Calculated properties

crystal & space group & case & method & remark & result \\
\hline
AuCu2Al & P4/mmm & - & MACE-MPA-0 (machine-learned potential) & without LO-TO splitting & ω$_{max}$(Γ) 247 cm^-1 \\
Rh3Ni3Ru2Al8 & P4/mmm & - & r2SCAN & - & volume 12.7 Å³ per atom \\
Rb2ZrClBr5 & I4mm & - & SCAN+rVV10 & doubtful & electron effective mass 1.40 m_e \\
Fe-Co-Li compound FeCo$_5$Li$_2$ & I4/mmm, No. 139 & -0.8% uniaxial strain along [100] & PBEsol & - & density of states within about 0.2 eV of the Fermi energy 0.956 states/eV per atom; spin polarisation of the electronic states near the Fermi level -63.32 %; largest atomic spin magnetic moment 2.489 μ_B; E$_{strain}$ 0.321 meV/atom; applied uniaxial stress (σ > 0 for tension) -1.367 GPa \\